Simulation summary

tetragonal HfNb2CN2(110) surface (space group I4mm, no. 107), 11.1 Å slab
functional: r2SCAN
E_surf: 1.50 J/m2

YCuP (space group P-6m2), (11-20) surface, 5.8 Å film
functional: LDA
remark: doubtful: it includes the strain energy of another functional's geometry
E_surf: 1.78 J/m2

monoclinic Sc4NS(010) surface (space group C2/m, no. 12), 6.7 Å slab
functional: PET-OMat-S (machine-learned potential)
E_surf: 1.19 J/m2

tetragonal TiHfNbC3(110) surface (space group I4mm, no. 107), 8.9 Å slab
functional: PET-OMAD-S (machine-learned potential)
E_surf: 1.76 J/m2

monoclinic Rh4NiZn(100) surface (space group C2/m, no. 12), 13.0 Å slab
functional: MS-B86bl
remark: doubtful: it includes the strain energy of another functional's geometry
E_surf: 1.85 J/m2

trigonal SnGeSiO6(11-20) surface (space group P312, no. 149), 4.8 Å slab
functional: HSE06
E_surf: 1.40 J/m2

cubic francium astatide (FrAt) (space group Pm-3m, no. 221), (110) surface plane, 6.6 Å slab
functional: PBEsol
E_surf: 0.12 J/m2

IrBiSe (space group P213), (001) surface, 6.3 Å film
functional: PET-OMAD-S+D3(BJ) (machine-learned potential)
E_surf: 1.50 J/m2